Calculated properties

We ran DFT-LDA on Mg1 Pb2 Sn1 Te4 (space group C2/m, monoclinic) (remark: doubtful: the gap is so narrow that the bands may be inverted) and found that its conduction-band effective mass is 0.17 m₀.
We ran rev-vdW-DF2 on Pb1 Se3 Te2 Zn4 (space group Cm, monoclinic) and found that its conduction-band effective mass is 0.80 m₀.
When K4 S1 Se1 (space group C2/m, monoclinic) is calculated with r2SCAN+rVV10, the conduction-band effective mass is 0.30 m₀.
When Rb4H2O2BrCl (space group Pm) is calculated with DFT (r2SCAN), the conduction-band effective mass is 0.42 m₀.
When In1 Na1 Te2 (space group I4̄2d, tetragonal) is calculated with DFT (PBEsol), the conduction-band effective mass is 0.19 m₀.
When Ge1 Se1 Sn1 Te1 (space group Pmc2₁, orthorhombic) is calculated with r2SCAN+rVV10 (remark: doubtful), the conduction-band effective mass is 0.35 m₀.
We ran hybrid DFT (HSE06) on Al2NP (space group R3m) and found that its conduction-band effective mass is 0.22 m₀.
When Cl6 Cs1 Ga1 In1 K1 (space group R3, rhombohedral) is calculated with optB88-vdW, the conduction-band effective mass is 0.42 m₀.
When Ga1 K1 S1 Se1 (space group C2/m, monoclinic) is calculated with SCAN+rVV10, the conduction-band effective mass is 0.94 m₀.
We ran DFT (r2SCAN) on K2 Pd1 S2 (space group Cmc2₁, orthorhombic) and found that its conduction-band effective mass is 0.80 m₀.
When MgGeS2 (space group P63mc) is calculated with SCAN+rVV10, the conduction-band effective mass is 0.41 m₀.
When Mg2SiGeO6 (space group R3) is calculated with DFT-LDA, the conduction-band effective mass is 0.42 m₀.
We ran mTASK on Cl6 Ge2 Rb1 Tl1 (space group R3, rhombohedral) and found that its conduction-band effective mass is 0.49 m₀.
We ran GAM on Br6 In1 Na1 Sr2 (space group R3, rhombohedral) and found that its conduction-band effective mass is 0.88 m₀.
When Al1 F1 O4 Si1 Sr1 (space group C2/c, monoclinic) is calculated with DFT (r2SCAN), the conduction-band effective mass is 0.44 m₀.
We ran LAK on MgPb2S2Se (space group Immm) and found that its conduction-band effective mass is 0.29 m₀.